Simulation summary

| compound | space group | theory | remark | result |
|---|---|---|---|---|
| tetragonal Ba2LaCu2NbO8 | I4/mcm, tetragonal | DFT (r2SCAN) | - | compression modulus 133 GPa |
| triclinic C34H32N2O4 | P-1, triclinic | r2SCAN+rVV10 | - | conduction-band density-of-states effective mass 8.5 m_0; effective conduction band density of states (300 K) 6.2e+20 cm⁻³; energy distance from the lowest conduction band to the next 0.15 eV; hole effective mass m_h* 12 m_0; hole density-of-states effective mass 6.8 m_0; 300 K effective density of valence-band states N_V 4.4e+20 cm⁻³ |
| monoclinic Ba2PbWO6 | C2/m, monoclinic | r2SCAN shifted to the HSE06 gap | - | index of refraction along b at a wavelength of 589 nm 2.36; refractive index at 589 nm in a direction 25° from the a axis 2.36; refractive index at 589 nm at 59° to the c axis 2.38 |
| monoclinic MgZr4Se8 | C2/m, monoclinic | DFT (r2SCAN) | - | density of states at the Fermi energy 0.38 per eV per atom |
| KZn(BH4)Cl2 | P21/m | DFT (r2SCAN) | - | magnitude of e²qQ/h at the Zn site 28.9 MHz; highest ν_NQR(Zn) 8.47 MHz; main component V_zz of the EFG tensor at B -1.12 ×10²¹ V/m²; EFG asymmetry parameter η at the B site 0.09; magnitude of e²qQ/h at the B site 1.10 MHz; highest ν_NQR(B) 0.548 MHz |
| InNbS2 | P63/mmc | DFT (r2SCAN) | - | average In Bader charge 0.51 e; average Nb Bader charge 1.58 e; average S Bader charge -1.04 e |
| tetragonal Y5Pt2Bi | I4/mcm, tetragonal | DFT (r2SCAN) | - | volume-normalized absorption cross section of a small nanosphere in water (400–700 nm) 19 μm²/μm³; volume-normalized absorption cross section of a small nanosphere in water (700–1350 nm) 6.5 μm²/μm³ |
| EuMg2Bi2 | P-3m1 | r2SCAN+rVV10 | - | largest magnetic moment from the spin density integrated over an atomic sphere 6.95 μ_B |
| monoclinic NiRuAs6 | C2/m, monoclinic | DFT (r2SCAN) | - | density of states at the Fermi energy 0.031 per eV per atom |
| orthorhombic Mg4TiAu5 | Pmmm, orthorhombic | DFT (r2SCAN) | - | modulus of the Ti atomic spin moment with SO coupling 0.82 μ_B |
| orthorhombic FeNiSi | Pnma, orthorhombic | DFT (r2SCAN) | metallic, and in good metals electrons carry most of the heat | K/μ 2.03; longitudinal wave speed c_L 6.43 km/s; sound velocity v_T (shear mode) 3.51 km/s; average sound velocity 3.91 km/s; T_Debye 518 K; minimum lattice thermal conductivity κ_min 1.5 W m-1 K-1 |
| La3Mg3IrIn2 | P-62m | DFT (r2SCAN) | - | calculated electronic band gap E_g with SOC included 0.00 eV |
| Sc4Hf3Zr | C2/m | DFT (r2SCAN) | - | scandium 3d density of states at the Fermi energy per eV per scandium atom 0.98; hafnium 5d density of states at the Fermi energy per eV per hafnium atom 1.16; zirconium 4d density of states at the Fermi energy per eV per zirconium atom 1.35 |
| triclinic CsRbSnTe3 | P-1, triclinic | r2SCAN with spin–orbit coupling | - | VB spin splitting 0.00 meV; coefficient α of the SOC-induced valence-band spin splitting 0.00 eV Å; conduction-band spin splitting 0.00 meV; k-linear conduction-band spin-splitting coefficient 0.00 eV Å |
| tetragonal ordered Sr0.75Ca0.25FeO3 | P4/mmm, tetragonal | DFT (r2SCAN) | - | average spin moment m_s per Fe site including the moments it induces 3.89 μ_B |
| HfRh6Zn5 | Cmmm | DFT (r2SCAN) | - | hafnium 5d density of states at the Fermi energy per eV per hafnium atom 0.19; rhodium 4d density of states at the Fermi energy per eV per rhodium atom 0.50; zinc 3d density of states at the Fermi energy per eV per zinc atom 0.013 |